{"formula": "Ca₃HfZr₂N₆", "sg": "C2/m, No. 12", "case": "Al-on-Zr substitution (AlZr), in the growth regime where the defect forms most readily", "xc": "r2SCAN with HSE06 band edges", "formation energy E_f of the defect with charge +3 for a Fermi level at the top of the valence band [eV]": 2.11, "formation energy E_f of the defect with charge +2 for a Fermi level at the top of the valence band [eV]": 2.52, "formation energy E_f of the defect with charge +1 for a Fermi level at the top of the valence band [eV]": 3.41, "formation energy E_f of the defect with charge -1 for a Fermi level at the top of the valence band [eV]": 3.02}
{"formula": "Ag₂MgGeTe₄(001)", "sg": "I-42m, No. 121", "case": "a half layer of Ag termination above 2 Te, from the bulk band edges", "xc": "r2SCAN+rVV10", "EA [eV]": 4.5}